[HSE06 ΔSCF on r²SCAN+rVV10 geometries] bare Si0.5Ge0.5(100), with buckled dimers (p(2×2)), F atom (bonded to Si of the surface; F-surface Si 1.60 Å; one of 2 alike) of reacted ClF3 (split into Cl (on Ge) and 3 × F (on Si)), coverage 0.82 per nm² (remark: not checked against measurements; one random arrangement of the alloy; other products may be lower): F 1s core-electron binding-energy shift relative to molecular ClF3 in the gas phase, F bound to Cl, mean over 3 atoms = -2.92 eV
[PBEsol ΔSCF on r²SCAN+rVV10 geometries] hydroxylated MgO(111) substrate with 13.1 × 10¹⁴ bridging OH groups/cm², F atom (bonded to W; one of 6 alike) of intact adsorbed WF6, coverage 1.09 × 10¹⁴ cm⁻² (remark: not checked against measurements; at best metastable, as a reacted form is lower; a bond of the surface opens; less sure, as electrons probably drifted into a level that the hole pulls down): ΔBE(F 1s) vs. F bonded to W in WF6(g) = -6.08 eV
[HSE06 ΔSCF on r²SCAN+rVV10 geometries] F-terminated monoclinic HfO2(001) (7.6 bridging F/nm²), F atom (in F5Mo; bonded to Mo; F-Mo 1.81 Å; one of 3 alike) of reacted MoF6 (split into F5Mo (on Hf and O) and F (on Hf)), coverage 0.95 × 10¹⁴ cm⁻² (remark: not checked against measurements; one of several forms of this termination; the surface is metastable, as it has a lower form; other products may be lower; less sure, as electrons probably drifted into a level that the hole pulls down): ΔBE(F 1s) vs. F bonded to Mo in MoF6(g) = -1.44 eV
[r²SCAN ΔSCF on r²SCAN+rVV10 geometries] Ge(100)-(2×1), with one OH and one H on each dimer, and every OH on the same side of the row, F atom (bonded to Ge of the surface; F-surface Ge 1.74 Å) of reacted ClF3 (split into ClF (with no bond to the surface) and 2 × F (on Ge)), coverage 0.78 per nm² (remark: not checked against measurements; other products may be lower): F 1s core-electron binding-energy shift relative to molecular ClF3 in the gas phase, F bound to Cl, mean over 3 atoms = -4.33 eV, initial-state contribution to the F 1s XPS shift relative to F bonded to Cl in the isolated ClF3 molecule, averaged over 3 such atoms = -2.48 eV, screening-induced part of the F 1s core-level shift relative to the average of 3 F atoms bonded to Cl in free ClF3 molecules = -1.85 eV
[HSE06 ΔSCF on r²SCAN+rVV10 geometries] hydroxylated monoclinic ZrO2(-111) surface (4.5 bridging OH/nm²), F atom (in CF; bonded to C) of reacted CF2 (split into CHFO (with OH from the slab, on Zr) and F (on Zr)), coverage 0.75 × 10¹⁴ cm⁻² (remark: not checked against measurements; other products may be lower; less sure, as electrons probably drifted into a level that the hole pulls down): ΔBE(F 1s) vs. F bonded to C in CF2(g) = -1.89 eV
[r²SCAN ΔSCF on r²SCAN+rVV10 geometries] fluorinated bixbyite Y2O3(111), with 3.1 bridging F per nm², F atom (in C5HF6O2; bonded to C, and to Y of the surface) of reacted hexafluoroacetylacetone (enol) (split into C5HF6O2 (on Y) and H (on O)), coverage 0.52 per nm² (remark: not checked against measurements; other products may be lower): core-level F 1s binding-energy shift (relative to F bonded to C in gaseous Hhfac, F-C 1.35 Å) = -1.12 eV, initial-state part of the F 1s shift (relative to F bonded to C in gaseous Hhfac, F-C 1.35 Å) = 0.27 eV, final-state (screening) part of the F 1s shift (relative to F bonded to C in gaseous Hhfac, F-C 1.35 Å) = -1.39 eV
[r²SCAN ΔSCF on r²SCAN+rVV10 geometries] adsorbate-free Cu(111), F atom (bonded to Ga, and to Cu of the surface; one of 2 alike) of intact adsorbed GaF3, coverage 1.14 × 10¹⁴ cm⁻² (remark: not checked against measurements): F 1s BE shift (after adding the work function of the surface without adsorbates, reference: F attached to Ga in GaF3 vapor) = -4.65 eV, F 1s BE shift, initial-state part (adsorbate-free surface WF added, reference: F bonded to Ga in gas-phase GaF3) = -1.21 eV, electronic relaxation part of the work-function-corrected fluorine 1s XPS shift vs. F attached to Ga in GaF3 vapour (Φ of the adsorbate-free surface added) = -3.44 eV
[r²SCAN ΔSCF on r²SCAN+rVV10 geometries] clean AlN(10-10) slab, F atom (bonded to Al of the surface; the lower in binding energy of 2 such) of reacted MoF6 (split into F4Mo (on Al and N) and 2 × F (on Al)), coverage 1.08 × 10¹⁴ cm⁻² (remark: not checked against measurements; other products may be lower): ΔBE(F 1s) vs. F bonded to Mo in MoF6(g) = -4.71 eV, F 1s BE shift, initial-state part (reference: F bonded to Mo in gas-phase MoF6) = -4.56 eV, final-state component ΔE_final of the F 1s shift from F bonded to Mo in MoF6 gas = -0.15 eV
[HSE06 ΔSCF on r²SCAN+rVV10 geometries] adsorbate-free β-Si3N4(0001), F atom (bonded to S; one of 5 alike) of intact adsorbed SF6, coverage 0.67 × 10¹⁴ cm⁻² (remark: not checked against measurements; the surface is metastable, as it has a lower form; at best metastable, as a reacted form is lower; less sure, as electrons probably drifted into a level that the hole pulls down): ΔBE(F 1s) vs. F bonded to S in SF6(g) = -0.33 eV
[RPBE ΔSCF on r²SCAN+rVV10 geometries] pristine (001) facet of C54-type TiSi2, F atom (bonded to Ti of the surface; one of 3 alike) of reacted ClF3 (split into Cl (on Ti) and 3 × F (on Ti)), coverage 0.64 × 10¹⁴ cm⁻² (remark: not checked against measurements; the thin slab distorts; the surface is metastable, as it has a lower form; other products may be lower): ΔE_B(F 1s) + Φ(adsorbate-free surface), relative to the average over 3 F bonded to Cl in gaseous ClF3 = -5.67 eV
[HSE06 ΔSCF on r²SCAN+rVV10 geometries] H-terminated 4H-SiC(0001) (one H per surface Si), F atom (in ClF, which has no bond to the surface; bonded to Cl) of reacted ClF3 (split into ClF (with no bond to the surface) and 2 × F (on Si)), coverage 1.02 × 10¹⁴ cm⁻² (remark: not checked against measurements; other products may be lower; less sure, as electrons probably drifted into a level that the hole pulls down; a charge-transfer final state, so the main line may lie higher): F 1s core-electron binding-energy shift relative to molecular ClF3 in the gas phase, F bound to Cl, mean over 3 atoms = -4.03 eV
[HSE06 ΔSCF on r²SCAN+rVV10 geometries] bare anatase TiO2(101), F atom (in ClF2; bonded to Cl; F-Cl 1.73 Å) of reacted ClF3 (split into ClF2 (on O) and F (on Ti)), coverage 0.86 per nm² (remark: not checked against measurements; other products may be lower): F 1s core-electron binding-energy shift relative to molecular ClF3 in the gas phase, F bound to Cl, mean over 3 atoms = -3.32 eV
[r²SCAN ΔSCF on r²SCAN+rVV10 geometries] hydroxyl-terminated α-Al2O3(0001) at a bridging OH coverage of 15.3 nm⁻², F atom (bonded to P; accepting 2 H bonds from O; one of 4 alike) of intact adsorbed PF5, coverage 0.73 × 10¹⁴ cm⁻² (remark: not checked against measurements; at best metastable, as a reacted form is lower; a bond of the surface opens): F 1s core-electron binding-energy shift relative to molecular PF5 in the gas phase, F bound to P, mean over 5 atoms = -3.94 eV, initial-state contribution to the F 1s XPS shift relative to F bonded to P in the isolated PF5 molecule, averaged over 5 such atoms = -2.51 eV, screening-induced part of the F 1s core-level shift relative to the average of 5 F atoms bonded to P in free PF5 molecules = -1.43 eV
[r²SCAN ΔSCF on r²SCAN+rVV10 geometries] bare In0.5Ga0.5As(110), F atom (bonded to Ga and In of the surface) of reacted NF3 (split into F2N (on As) and F (on Ga and In)), coverage 0.69 per nm² (remark: not checked against measurements; the alloy is an ordered stand-in; other products may be lower): ΔBE(F 1s) vs. F bonded to N in NF3(g) = -5.51 eV, F 1s BE shift, initial-state part (reference: F bonded to N in gas-phase NF3) = -2.59 eV, final-state component ΔE_final of the F 1s shift from F bonded to N in NF3 gas = -2.92 eV
[r²SCAN ΔSCF on r²SCAN+rVV10 geometries] Si(100)-(2×1) with two Cl atoms per dimer, one at each end, F atom (in F5Ta; bonded to Ta; F-Ta 1.83 Å) of reacted TaF5 (turned into ClF5Ta (with Cl from the slab, on Si)), coverage 0.85 × 10¹⁴ cm⁻² (remark: not checked against measurements; other products may be lower): F 1s core-electron binding-energy shift relative to molecular TaF5 in the gas phase, F bound to Ta, mean over 5 atoms = -1.21 eV, initial-state contribution to the F 1s XPS shift relative to F bonded to Ta in the isolated TaF5 molecule, averaged over 5 such atoms = 0.22 eV, screening-induced part of the F 1s core-level shift relative to the average of 5 F atoms bonded to Ta in free TaF5 molecules = -1.43 eV
[HSE06 ΔSCF on r²SCAN+rVV10 geometries] clean GaN(10-10) slab, F atom (bonded to Xe) of intact adsorbed XeF2, coverage 1.01 × 10¹⁴ cm⁻² (remark: not checked against measurements; at best metastable, as a reacted form is lower; less sure, as electrons probably drifted into a level that the hole pulls down): ΔBE(F 1s) vs. F bonded to Xe in XeF2(g) = -2.63 eV